Simulation summary

With r²SCAN, we obtain for an H atom (of a hydroxyl; nearest O at 0.971 and 2.19 Å; its O has Ga at 2.19 Å (which has 6 O), In at 2.25 Å (5 O), In at 2.31 Å (6 O)) at interstitial H (charge +1; as a hydroxyl; nearest metals Ga at 2.5 Å, In at 2.6 Å, Ga at 2.6 Å, In at 2.6 Å and Ga at 2.7 Å) in amorphous oxide of In and Ga in the atomic ratio 1:5 (remark: such values missed their lab check, which had only other elements; a learned potential made the glass) a ²H quadrupolar coupling constant (C_Q) of 0.279 MHz and a quadrupole asymmetry parameter η of 0.01.
Calculations on an H atom (of a hydroxyl; nearest O at 0.974 and 2.15 Å; its O has Zn at 1.97 Å (which has 4 O), In at 2.10 Å (5 O)) at an O vacancy holding two H (charge +2; as one H on metal and a hydroxyl; the missing O was bonded to 3 In and 1 Zn; nearest metals Zn at 1.9 Å, In at 2.1 Å, In at 2.2 Å, Ga at 3.7 Å and In at 3.8 Å) in amorphous 2:1:2 indium-gallium-zinc oxide with LAK on r²SCAN geometries (remark: such values missed their lab check, which had only other elements; a learned potential made the glass) yield a ²H quadrupolar coupling constant (C_Q) of 0.274 MHz and a quadrupole asymmetry parameter η of 0.07.
Calculations on an H atom (of a hydroxyl; nearest O at 0.977 and 2.20 Å; its O has Ga at 1.90 Å (which has 5 O), In at 2.22 Å (6 O), In at 2.54 Å (4 O)) at interstitial H (charge -1; as a hydroxyl; nearest metals Ga at 2.3 Å, In at 2.7 Å, In at 2.8 Å, In at 3.1 Å and Ga at 3.2 Å) in amorphous In-Ga-Zn oxide (In:Ga:Zn = 2:3:1) with LAK on r²SCAN geometries (remark: such values missed their lab check, which had only other elements; a learned potential made the glass; it may ionize in a larger cell; metals trap two of the electrons, and in HSE06 such forms are almost never as stable as charge +1) yield a ²H quadrupolar coupling constant (C_Q) of 0.263 MHz and a quadrupole asymmetry parameter η of 0.07.
With r²SCAN, we obtain for an H atom (of a hydroxyl; nearest O at 1.018 and 1.60 Å; its O has In at 2.21 Å (which has 6 O), In at 2.25 Å (6 O), In at 2.30 Å (6 O)) at interstitial H (charge +1; as a hydroxyl; nearest metals In at 2.5 Å, In at 2.6 Å, In at 2.6 Å, In at 2.7 Å and Ga at 2.8 Å) in amorphous In-Ga-Zn oxide (In:Ga:Zn = 4:1:1) (remark: such values missed their lab check, which had only other elements; a learned potential made the glass) a ²H quadrupolar coupling constant (C_Q) of 0.155 MHz and a quadrupole asymmetry parameter η of 0.06.